Simulation summary

According to transition-state theory on optB88-vdW//r2SCAN+rVV10 (no better than guessing on published processes), the initial uptake of dicarbonyl(methylcyclopentadienyl)(nitrosyl)molybdenum with no inhibitor on Pt(111) (clean) vs. a-SiO2 (4.1 OH nm⁻²) (precursor partial pressure 10 Pa) (remark: r2SCAN+rVV10 missed its lab check on sticking probabilities; first steps on ideal surfaces, not a film's selectivity; one patch of a glass that a learned potential made; the slab has a lower form; this approach missed its lab check on selectivity; uptake on Pt(111) may be too high) has a log10 uptake rate on Pt(111) minus log10 uptake rate on SiO2 at 250 °C of 9.9 and a log10 uptake rate on Pt(111) minus log10 uptake rate on SiO2 at 350 °C of 9.1.